formula  system  theory  remark  result
W-for-Al substitution at the Σ7 (321)[-111] STGB of CsCl-type RuAl  solute swapped for an Al atom 1.5 Å from the plane of the boundary, one per 1.00 nm² of boundary area  DFT-r2SCAN  not checked against measurements  bulk-to-segregation-site energy difference for the solute, substitutional in bulk RuAl as reference (negative = exothermic segregation) 0.38 eV
Ti substituting for Al at the coincidence interface of RuAl(110) with Si-terminated 3C-SiC(111)  one solute atom per 1.64 nm², matched at 13:20 surface cells, rotated by 16.1°, SiC strained by 0.8% and -1.3%  DFT-r2SCAN  not checked against measurements; an idealized interface, with no sites tried inside the SiC; the host has moments that may be an artifact  energy of the solute at its most stable segregation site minus that on a substitutional site in bulk RuAl -0.04 eV